First-principles data

We ran r²SCAN+rVV10 on Ce-doped tetragonal ZrO$_{2}$ (P42/nmc) with 6.25% of the cation sites substituted (polar-phase (001) in-plane lattice, ε$_{∥}$ = +2%, this phase in its lowest-energy epitaxial orientation, single quasirandom Zr$_{30}$Ce$_{2}$O$_{64}$ supercell) (remark: the tetragonal cell is distorted, and is tetragonal only on average) and found that its mean BEC of Ce is 5.48 e, its mean BEC of Zr is 5.25 e and its mean BEC of O is -2.63 e.
When polar orthorhombic (Pca21) HfO2 with Ce on 6.25% of the cation sites ((001) film at +3% biaxial strain, one quasi-random Hf30Ce2O64 cell) is calculated with r²SCAN+rVV10, the mean BEC of Ce is 5.42 e, the mean BEC of Hf is 5.23 e and the mean BEC of O is -2.62 e.